{"compound": "surface step IrCl* + H* → Ir* + HCl* on IrAl(110) terminated by both Al and Ir", "method": "RPBE//rev-vdW-DF2", "activation barrier with respect to the separately adsorbed reactants [eV]": 1.87}
{"compound": "the reaction CH3CH2C(O)CCCHCHCH* + O* → CH3CH2C(O)CCCHCHC* + OH* on Mo(321)", "method": "RPBE//rev-vdW-DF2", "activation barrier with respect to the separately adsorbed reactants [eV]": 1.28}
{"compound": "reaction HCl* + O* → OH* + Cl* on Al-terminated γ-TiAl(110)", "method": "r2SCAN+rVV10//rev-vdW-DF2", "remark": "the same calculation in rev-vdW-DF2 missed its lab check; the slab's lower magnetic state isn't used", "activation barrier with respect to the separately adsorbed reactants [eV]": 0.06}
{"compound": "CCCHCHO* + O* -> CCCHCO* + OH* on Cu (111)", "method": "RPBE//rev-vdW-DF2", "activation barrier with respect to the separately adsorbed reactants [eV]": 1.58}
{"compound": "reaction Rh(CH2CHCHCH2)(Cp)* + O* → Rh(CH2CHCHCH2)* + cyclo[CH(O)CHCHCHCH]* on Rh(111)", "method": "optB88-vdW//rev-vdW-DF2", "remark": "the same calculation in rev-vdW-DF2 missed its lab check; a lower path, on which other bonds change too, may exist; only an estimate, as no saddle converged", "activation barrier with respect to the separately adsorbed reactants [eV]": 1.50}
{"compound": "reaction Ru(CH2CHCHCH2)(PhEt)* + O* → Ru(CH2CHCHCH2)* + cyclo[C(CH2CH3)CH(O)CHCHCHCH]* on Ru(10-15)", "system": "PhEt: ethylbenzene", "method": "RPBE//rev-vdW-DF2", "remark": "the path may rise further; a much lower path may exist; only an estimate, as no saddle converged", "activation barrier with respect to the separately adsorbed reactants [eV]": 3.62}
{"compound": "the reaction IrCl(CO)3* + AlH2* → Ir(CO)3* + AlH2Cl* on Ir(111)", "method": "r2SCAN+rVV10//rev-vdW-DF2", "remark": "the same calculation in rev-vdW-DF2 missed its lab check; a bond is so stretched that an adsorbate may be little more than its pieces", "activation barrier with respect to the separately adsorbed reactants [eV]": 0.40}
{"compound": "the reaction H2O* + I* → HI* + OH* on Si-terminated MnP-type RhSi(011) (axes b < a < c)", "method": "RPBE//rev-vdW-DF2", "remark": "a lower minimum lies just before the saddle; the saddle is mainly another motion than the bond's breaking", "activation barrier with respect to the separately adsorbed reactants [eV]": 0.28}
{"compound": "reaction Mo(N(CH3)2)4* + H* → Mo(N(CH3)2)3* + HN(CH3)2* on Si-terminated tetragonal MoSi2(112)", "method": "RPBE//rev-vdW-DF2", "remark": "the path may rise further; only an estimate, as no saddle converged", "activation barrier with respect to the separately adsorbed reactants [eV]": 1.37}
{"compound": "the reaction Ni(iPr-dad)* + O* → Ni(CH3CH(CH3)NCHCHNC(CH3)CH3)* + OH* on Ni(111)", "system": "iPr-dad: 1,4-diisopropyl-1,4-diazabutadiene", "method": "RPBE//rev-vdW-DF2", "activation barrier with respect to the separately adsorbed reactants [eV]": 1.06}
{"compound": "the reaction Ti(N(CH3)2)4* + H* → Ti(N(CH3)2)3* + HN(CH3)2* on Al-terminated Al3Ti(110)", "method": "optB88-vdW//rev-vdW-DF2", "remark": "the same calculation in rev-vdW-DF2 missed its lab check; only an estimate, as no saddle converged", "activation barrier with respect to the separately adsorbed reactants [eV]": 0.95}
{"compound": "Al(CH3)2Cl2 + CoCl → Al(CH3)Cl2 + Co(CH3)Cl reaction with all species adsorbed on Al/Co-terminated CoAl(110)", "method": "r2SCAN+rVV10//rev-vdW-DF2", "remark": "the same calculation in rev-vdW-DF2 missed its lab check; a bond is so stretched that an adsorbate may be little more than its pieces; a pose with a barely broken bond is lower; the energy of spin polarization is rev-vdW-DF2's; the program warned about an electronic state; the slab's lower magnetic state isn't used; further bonds break past the saddle", "activation barrier with respect to the separately adsorbed reactants [eV]": 0.59}